{"formula": "RbAcS2", "sg": "R-3m", "xc": "HSE06", "calculated E_gap [eV]": 3.75}
{"formula": "BaPtSe2", "sg": "Cmcm", "xc": "r²SCAN+rVV10", "calculated E_gap [eV]": 0.00}
{"formula": "BiAl3Te6", "sg": "C2/m", "xc": "HSE06", "calculated E_gap [eV]": 1.22}
{"formula": "baddeleyite TiO2", "xc": "DD-r²SCANH", "calculated E_gap [eV]": 3.94, "experiment": "TiO2 (phase not stated): band gap = 3.2 eV (pure)"}
{"formula": "CdBeS2", "sg": "Pna2_1", "xc": "HSE06", "calculated E_gap [eV]": 3.60}
{"formula": "TiCuAuIn", "sg": "F-43m", "case": "spin-unpolarized", "xc": "HSE06", "calculated E_gap [eV]": 0.00}
{"formula": "Cu4Al20TeS31", "sg": "R3m", "xc": "HSE06", "calculated E_gap [eV]": 2.32}
{"formula": "monoclinic Na3ScF6", "xc": "r²SCAN", "calculated E_gap [eV]": 7.99}
{"formula": "CsAlS2", "sg": "C2/c", "xc": "HSE06", "calculated E_gap [eV]": 4.53}
{"formula": "Sr3Th3F16", "sg": "P31m", "xc": "r²SCAN+rVV10", "calculated E_gap [eV]": 1.29}
{"formula": "La2Zr2O5SeS", "sg": "I4mm", "xc": "HSE06", "calculated E_gap [eV]": 2.99}
{"formula": "CaBe8N6", "sg": "I-4", "xc": "r²SCAN", "calculated E_gap [eV]": 3.27}